Nb2O5 (amorphous), one Kr atom, at one cell's bottleneck, in a ring of 6 Nb and 6 O atoms, centred 2.06 Å from the nearest atom of the undisturbed glass, closest contact Kr to O 2.77 Å; r2SCAN+rVV10 (remark: not checked against measurements; a learned potential made the glass; bonds of the glass change); barrier to permeation (highest point of the easiest path through the glass, relative to the free gas): 1.33 eV; barrier to diffusion (highest point of the easiest path through the glass, relative to the lowest site): 1.64 eV; zero-point correction to the barrier to permeation: 0.02 eV